Simulation summary

| crystal | space group | system | experiment | method | theoretical bandgap energy [eV] |
|---|---|---|---|---|---|
| Ca2Pt2Cd intermetallic | Immm, No. 71 | (010) facet, 8.7-Å-thick slab | - | BEEF-vdW | 0.00 |
| rock-salt InP | Fm-3m | - | InP (zincblende, F-43m): band gap 1.41 eV (0 K) | MN12-SX | 0.00 |
| CoTeBr | C2/m, No. 12 | freestanding sheet, 1L | - | optPBE-vdW | 0.83 |
| SnSi4C3Ge2 | Imm2, No. 44 | - | - | DFT-r2SCAN | 0.00 |